LAK on r2SCAN geometries run on non-crystalline Ga-Zn oxide of metal composition Ga:Zn = 1:1, Ga atom (bonded to 4 O; 3.92 Å from the defect) at interstitial H (charge -1; as a hydroxyl; nearest metals Zn at 2.4 Å, Zn at 2.4 Å, Zn at 2.6 Å, Zn at 2.7 Å and Zn at 3.2 Å) (remark: such values missed their lab check; a learned potential made the glass; metals trap two of the electrons; includes a lasting rearrangement of the glass) finished: ⁷¹Ga QCC (C_Q) = -9.5 MHz
rev-vdW-DF2 run on (101) surface of α-cristobalite SiO₂ with 4.9 Q³ silanols/nm², band of the Hf-N stretch of NH bonded to Hf and N (mixed with the motion of the slab's own bonds; one mode per cell) at the reacting site after the step O-HfCl3* + Me2NNH2 → O-HfCl2(NHNMe2)* + HCl (earlier: HfCl4 binds at O-H and loses Cl as HCl), A_cell = 1.6 nm² (remark: the product may have lower forms) finished: d_avg of the bonds involved in the stretching mode = 2.004 angstrom
r2SCAN meta-GGA run on amorphous In-Ga-Zn-O (In:Ga:Zn = 5:1:6), Zn atom (bonded to 4 O; 3.75 Å from the defect) at an O vacancy (charge +2; the missing O was bonded to 4 Zn; nearest metals Zn at 2.5 Å, Zn at 2.6 Å, Zn at 2.6 Å, Zn at 2.9 Å and Zn at 3.0 Å) (remark: such values missed their lab check; a learned potential made the glass) finished: QCC C_Q for Zn-67 = 23.3 MHz, quadrupolar asymmetry parameter ηQ = 0.17
HSE06 ΔSCF on r2SCAN+rVV10 geometries run on clean (100) surface of silicon with p(2×2) ordering of buckled dimers, C atom (bonded to 3 H and C; one of 4 alike) of intact adsorbed Hf(NEtMe)4, adsorbed at an areal density of 0.42/nm² (remark: not checked against measurements) finished: C 1s BE shift referenced to C attached to 3 H and one C in TEMAHf vapor = 0.15 eV